Calculations on Cs7B12H12 in Pm-3, No. 200 (wavelength: 555, thickness: 200) with r²SCAN, from the optical spectrum yield a plasma energy of the free electrons of 1.35 eV.
With r²SCAN+rVV10, we obtain for CoZn3Te4 in P-43m, No. 215 a density of 5.75 g/cm³, an energy above competing phases of 55 meV/atom and a cohesive energy of 2.89 eV/atom.